Calculated properties

The (Y_La + Zr_La) complex in hexagonal La2O3 [P-3m1] (charge 0, spin 1/2, about Cs symmetry, nucleus: La with 7 O at 2.37 to 2.97 Å, 3.62 Å from the atom with the most spin, mean of 2 alike) was studied in HSE06 (remark: this charge is never the stable one; the isotropic part lacks core polarization), where its principal ¹³⁹La hyperfine value (smallest in size) equals -4.27 MHz, its principal ¹³⁹La hyperfine value (middle in size) equals -14.1 MHz and its principal ¹³⁹La hyperfine value (largest in size) equals -15.9 MHz.